DFT results

When the Σ3 (22-1)/(001)[1-10] asymmetric tilt grain boundary in fcc Cu (tension along z (GB normal) at 0 K, ε_xx = ε_yy = 0, 42-site bicrystal, min. width 2.5 Å, inter-GB distance 13 Å, ENCUT = 450 eV, ε_zz referred to the pure bicrystal length, σ_zz > 0 for tension) is calculated with RPBE (remark: not fully relaxed), the normal stress (at 18.75% strain) is 10.7 GPa, the normal stress (at 19.5% strain) is 11.2 GPa and the normal stress (at 21% strain) is 10.7 GPa.

We ran DFT-PBEsol on the (11-22) symmetric tilt boundary of hcp ruthenium with tilt axis [1-100] (tension along z (GB normal) at 0 K, ε_xx = ε_yy = 0, 44-site bicrystal, min. width 4.7 Å, inter-GB distance 13 Å, ENCUT = 450 eV, ε_zz referred to the pure bicrystal length, σ_zz > 0 for tension) (remark: not fully relaxed) and found that its normal stress (at 21% strain) is 28.3 GPa.